* CeAsO3 (P21/c): r²SCAN+U electron density of states mass 16 m_e, effective density of conduction states at 300 K 1.6e+21 per cm³, distance to the next conduction band of its spin 0.00 eV, distance to the conduction bottom of the other spin 0.49 eV, hole density of states mass 15 m_e, effective density of valence states at 300 K 1.5e+21 per cm³
* monoclinic Mn1 O3 Sc1 (P2_1/c): r²SCAN+U electron density of states mass 3.9 m_e, effective density of conduction states at 300 K 1.9e+20 per cm³, distance to the next conduction band of its spin 0.00 eV, distance to the conduction bottom of the other spin 1.66 eV, hole mass 5.3 m_e, hole density of states mass 7.2 m_e
* Na2FeO4 (Cmcm): r²SCAN+U electron density of states mass 9.6 m_e, effective density of conduction states at 300 K 7.4e+20 per cm³, distance to the next conduction band of its spin 0.15 eV, hole mass 5.0 m_e, hole density of states mass 4.8 m_e, effective density of valence states at 300 K 2.7e+20 per cm³
* rhombohedral Cs1 F4 H3 (R-3c): r2SCAN electron density of states mass 0.55 m_e, effective density of conduction states at 300 K 1e+19 per cm³, distance to the next conduction band 2.09 eV, hole mass 9.2 m_e, hole density of states mass 18 m_e, effective density of valence states at 300 K 2e+21 per cm³
* trigonal O6 Se1 Sr1 V1 (P-31c): r2SCAN electron density of states mass 11 m_e, effective density of conduction states at 300 K 9.1e+20 per cm³, distance to the next conduction band of its spin 0.00 eV, hole mass 5.2 m_e, hole density of states mass 8.1 m_e, effective density of valence states at 300 K 5.8e+20 per cm³
* tetragonal Au2 Ba1 O2 (I4_1/amd): r2SCAN electron density of states mass 0.38 m_e, effective density of conduction states at 300 K 5.8e+18 per cm³, distance to the next conduction band 0.24 eV, hole mass 1.4 m_e, hole density of states mass 2.1 m_e, effective density of valence states at 300 K 7.5e+19 per cm³
* TlAlV2O8 (C2/m): r2SCAN electron density of states mass 4.0 m_e, effective density of conduction states at 300 K 2e+20 per cm³, distance to the next conduction band 1.05 eV, hole mass 1.5 m_e, hole density of states mass 1.6 m_e, effective density of valence states at 300 K 4.9e+19 per cm³
* rhombohedral Cd5 S4 Te1 (R3m): r²SCAN+rVV10 electron density of states mass 0.12 m_e, effective density of conduction states at 300 K 1e+18 per cm³, distance to the next conduction band 1.00 eV, hole mass 0.73 m_e, hole density of states mass 1.8 m_e, effective density of valence states at 300 K 5.8e+19 per cm³
* VCl2·2H2O (C2/m): r²SCAN+U+rVV10 electron density of states mass 4.0 m_e, effective density of conduction states at 300 K 2e+20 per cm³, distance to the next conduction band of its spin 0.55 eV, hole mass 38 m_e, hole density of states mass 18 m_e, effective density of valence states at 300 K 1.9e+21 per cm³
* monoclinic Ba2 Co1 In1 O5 (P2_1): r²SCAN+U electron density of states mass 17 m_e, effective density of conduction states at 300 K 1.8e+21 per cm³, distance to the next conduction band of its spin 0.00 eV, hole mass 5.9 m_e, hole density of states mass 6.7 m_e, effective density of valence states at 300 K 4.4e+20 per cm³
* monoclinic F5 Li1 Sn1 (C2/c): r2SCAN electron density of states mass 0.83 m_e, effective density of conduction states at 300 K 1.9e+19 per cm³, distance to the next conduction band 2.12 eV, hole mass 15 m_e, hole density of states mass 12 m_e, effective density of valence states at 300 K 1.1e+21 per cm³
* Ag5BiO4 (P21/c): r2SCAN electron density of states mass 6.5 m_e, effective density of conduction states at 300 K 4.2e+20 per cm³, distance to the next conduction band 0.00 eV, hole mass 2.4 m_e, hole density of states mass 4.2 m_e, effective density of valence states at 300 K 2.1e+20 per cm³
* V4O5F7 (P1): r²SCAN+U electron density of states mass 3.2 m_e, effective density of conduction states at 300 K 1.5e+20 per cm³, distance to the next conduction band of its spin 0.31 eV, hole mass 29 m_e, hole density of states mass 22 m_e, effective density of valence states at 300 K 2.6e+21 per cm³
* Rb2LiPuCl6 (Fm-3m): r²SCAN+rVV10 electron density of states mass 13 m_e, effective density of conduction states at 300 K 1.2e+21 per cm³, distance to the next conduction band of its spin 0.00 eV, hole density of states mass 26 m_e, effective density of valence states at 300 K 3.3e+21 per cm³, distance to the next valence band of its spin 0.23 eV
* monoclinic Ag1 O7 P2 Sr1 (P2_1/c): r2SCAN electron density of states mass 18 m_e, effective density of conduction states at 300 K 1.9e+21 per cm³, distance to the next conduction band of its spin 0.02 eV, hole mass 29 m_e, hole density of states mass 12 m_e, effective density of valence states at 300 K 1e+21 per cm³
* KMoO(PO4)Cl (P4/nmm): r²SCAN+U electron density of states mass 10 m_e, effective density of conduction states at 300 K 8.2e+20 per cm³, distance to the next conduction band of its spin 0.00 eV, hole mass 6.7 m_e, hole density of states mass 7.8 m_e, effective density of valence states at 300 K 5.5e+20 per cm³
* monoclinic Hf2 Mn1 Se6 Tl2 (C2/m): r²SCAN+rVV10 electron density of states mass 2.9 m_e, effective density of conduction states at 300 K 1.2e+20 per cm³, distance to the next conduction band of its spin 0.01 eV, hole mass 0.66 m_e, hole density of states mass 1.6 m_e, effective density of valence states at 300 K 4.9e+19 per cm³
* ZnCl2 (P21/c): r²SCAN+rVV10 electron density of states mass 0.42 m_e, effective density of conduction states at 300 K 6.9e+18 per cm³, distance to the next conduction band 0.89 eV, hole mass 3.1 m_e, hole density of states mass 4.6 m_e, effective density of valence states at 300 K 2.5e+20 per cm³
* monoclinic Li3 Na1 Np2 Se6 (C2/m): r2SCAN electron density of states mass 14 m_e, effective density of conduction states at 300 K 1.3e+21 per cm³, distance to the next conduction band of its spin 0.07 eV, hole mass 1.8 m_e, hole density of states mass 4.3 m_e, effective density of valence states at 300 K 2.2e+20 per cm³
* monoclinic Fe1 O5 Se2 (C2/c): r²SCAN+U electron density of states mass 5.8 m_e, effective density of conduction states at 300 K 3.5e+20 per cm³, distance to the next conduction band of its spin 0.00 eV, hole mass 14 m_e, hole density of states mass 9.0 m_e, effective density of valence states at 300 K 6.8e+20 per cm³
* tetragonal manganese(II) fluoride (P4_2/nmc): r²SCAN+U electron density of states mass 0.49 m_e, effective density of conduction states at 300 K 8.7e+18 per cm³, distance to the next conduction band of its spin 1.59 eV, hole mass 7.8 m_e, hole density of states mass 7.5 m_e, effective density of valence states at 300 K 5.2e+20 per cm³
* C6H8Br2HgN2 (P-1): r²SCAN+rVV10 electron density of states mass 6.9 m_e, effective density of conduction states at 300 K 4.6e+20 per cm³, distance to the next conduction band 0.01 eV, hole mass 2.0 m_e, hole density of states mass 2.6 m_e, effective density of valence states at 300 K 1.1e+20 per cm³
* tetragonal cerium oxyfluoride (P4/nmm): r²SCAN+U electron density of states mass 9.7 m_e, effective density of conduction states at 300 K 7.6e+20 per cm³, distance to the next conduction band of its spin 0.00 eV, distance to the conduction bottom of the other spin 0.44 eV, hole mass 21 m_e, hole density of states mass 11 m_e
* monoclinic Cl6 Cs2 Ho1 Rb1 (P2_1/c): r²SCAN+rVV10 electron density of states mass 2.8 m_e, effective density of conduction states at 300 K 1.1e+20 per cm³, distance to the next conduction band 0.00 eV, hole mass 19 m_e, hole density of states mass 15 m_e, effective density of valence states at 300 K 1.5e+21 per cm³
* trigonal Cs1 S6 Ta1 U1 (P312): r²SCAN+rVV10 electron density of states mass 24 m_e, effective density of conduction states at 300 K 2.9e+21 per cm³, distance to the next conduction band 0.01 eV, hole mass 1.7 m_e, hole density of states mass 1.9 m_e, effective density of valence states at 300 K 6.7e+19 per cm³
* rhombohedral Li3VO4·6H2O (R3): r2SCAN electron density of states mass 18 m_e, effective density of conduction states at 300 K 1.9e+21 per cm³, distance to the next conduction band 0.00 eV, hole mass 29 m_e, hole density of states mass 32 m_e, effective density of valence states at 300 K 4.4e+21 per cm³
* monoclinic KNi(N2HS2)(CN)2 (P2_1/c): r²SCAN+rVV10 electron density of states mass 6.8 m_e, effective density of conduction states at 300 K 4.4e+20 per cm³, distance to the next conduction band 0.00 eV, hole mass 3.4 m_e, hole density of states mass 4.9 m_e, effective density of valence states at 300 K 2.7e+20 per cm³
* trigonal Bi1 F6 Mn1 Rb1 (P312): r²SCAN+U electron density of states mass 0.70 m_e, effective density of conduction states at 300 K 1.5e+19 per cm³, distance to the next conduction band of its spin 1.76 eV, distance to the conduction bottom of the other spin 0.09 eV, hole density of states mass 23 m_e, effective density of valence states at 300 K 2.8e+21 per cm³
* triclinic H24 Li2 N8 Te2 (P-1): r²SCAN+rVV10 electron density of states mass 2.9 m_e, effective density of conduction states at 300 K 1.2e+20 per cm³, distance to the next conduction band 1.55 eV, hole mass 13 m_e, hole density of states mass 13 m_e, effective density of valence states at 300 K 1.2e+21 per cm³
* triclinic C11H19N3O3 (P1): r²SCAN+rVV10 electron density of states mass 4.7 m_e, effective density of conduction states at 300 K 2.6e+20 per cm³, distance to the next conduction band 0.20 eV, hole mass 11 m_e, hole density of states mass 9.5 m_e, effective density of valence states at 300 K 7.3e+20 per cm³
* orthorhombic Br3 Cu3 P4 S3 (Pnma): r2SCAN electron density of states mass 4.8 m_e, effective density of conduction states at 300 K 2.6e+20 per cm³, distance to the next conduction band 0.00 eV, hole mass 1.3 m_e, hole density of states mass 1.3 m_e, effective density of valence states at 300 K 3.8e+19 per cm³
* triclinic C14H18Cl2N2Pd (P-1): r²SCAN+rVV10 electron density of states mass 12 m_e, effective density of conduction states at 300 K 1e+21 per cm³, distance to the next conduction band 0.12 eV, hole mass 43 m_e, hole density of states mass 17 m_e, effective density of valence states at 300 K 1.7e+21 per cm³